| compound | symmetry | method | formation enthalpy [eV per atom] |
|---|---|---|---|
| Cd2HfSnO6 | R3 | MACE-MPA-0 (machine-learned potential) | -2.08 |